Calculated properties

* clean MgO(100) surface, surface Mg atom (bonded to H and 5 O; 0.1 Å above the adsorbate-free surface's top heavy atom; one of 3 alike) beside reacted trisilylamine (rearranged), at a coverage of 0.71/nm²: PBEsol ΔSCF on r²SCAN+rVV10 geometries (remark: its lab check passed, but had no case like this; its calibration, in a metal, may not carry over; other products may be lower) Mg 2p3/2 binding energy (referenced to the vacuum level of the adsorbate-free surface, calibrated to one measured line) 53.41 eV